Relaxed structures from a DFT study of the gas-phase ligand exchange Ir(CH2CHCHCH2)Cp + Al(CH3)3 → Ir(CH2CHCHCH2)(CH3) + Al(CH3)2Cp

They can include metastable forms and fragments. Learned potentials proposed many of the starting structures.

A free molecule (5 C, 9 H and 1 Ir atoms, singlet), relaxed in ωB97X-D3(BJ):
15
pbc="F F F"
Ir -0.453 -0.281 0.335
C 1.568 -0.11 0.385
H 2.012 -0.179 -0.617
H 2.107 -0.722 1.119
C 1.082 1.179 0.872
H 1.266 1.522 1.895
C 0.11 1.817 0.095
H -0.456 2.652 0.518
C -0.313 1.126 -1.12
H 0.433 0.859 -1.881
H -1.251 1.483 -1.567
C -1.367 -2.078 0.003
H -1.052 -2.668 -0.871
H -1.227 -2.703 0.911
H -2.459 -1.895 -0.078

The reactants' complex (1 Al, 12 C, 20 H and 1 Ir atoms, singlet), relaxed in ωB97X-D3(BJ):
34
pbc="F F F"
Ir 0.457 1.093 -0.007
C -0.577 0.876 -1.868
H -1.489 0.277 -1.817
H 0.032 0.665 -2.753
C -0.611 2.247 -1.423
H -0.105 3.057 -1.955
C -1.139 2.477 -0.114
H -1.035 3.462 0.349
C -1.579 1.313 0.614
H -1.759 1.447 1.685
H -2.278 0.622 0.14
C 1.657 0.757 1.806
H 1.212 0.591 2.785
C 2.064 2.012 1.257
H 1.972 2.982 1.745
C 2.592 1.774 -0.052
H 2.973 2.53 -0.737
C 2.513 0.371 -0.312
H 2.83 -0.139 -1.22
C 1.955 -0.268 0.846
H 1.836 -1.336 0.993
Al -0.65 -1.463 -0.005
C -2.492 -1.688 -0.728
H -2.627 -1.502 -1.808
H -2.681 -2.77 -0.588
H -3.312 -1.174 -0.197
C 0.608 -2.437 -1.199
H 0.686 -1.937 -2.182
H 0.193 -3.442 -1.399
H 1.638 -2.593 -0.835
C -0.685 -1.876 1.941
H -1.256 -1.111 2.497
H -1.228 -2.829 2.087
H 0.285 -1.99 2.453

The products' complex (1 Al, 12 C, 20 H and 1 Ir atoms, singlet), relaxed in ωB97X-D3(BJ):
34
pbc="F F F"
Ir 1.072 0.34 -0.313
C 2.436 -0.865 -1.403
H 2.119 -1.329 -2.34
H 3.372 -0.299 -1.474
C 2.068 -1.516 -0.193
H 1.506 -2.453 -0.187
C 2.269 -0.822 1.06
H 1.796 -1.241 1.951
C 2.802 0.479 1.062
H 3.613 0.767 0.386
H 2.755 1.051 1.994
C -2.096 2.048 0.096
H -3.09 2.133 -0.346
C -0.973 2.761 -0.288
H -0.925 3.498 -1.092
C 0.152 2.298 0.473
H 1.094 2.84 0.594
C -0.331 1.305 1.386
H 0.179 0.951 2.281
C -1.732 1.115 1.119
H -2.424 0.613 1.802
Al -1.086 -0.758 0.181
C -0.854 -2.007 1.701
H -0.27 -2.908 1.441
H -1.85 -2.374 2.01
H -0.387 -1.564 2.597
C -0.066 0.475 -2.058
H 0.517 1.234 -2.619
H -1.091 0.863 -1.998
H -0.075 -0.441 -2.669
C -2.416 -1.425 -1.1
H -1.991 -2.23 -1.726
H -3.261 -1.872 -0.545
H -2.828 -0.667 -1.783
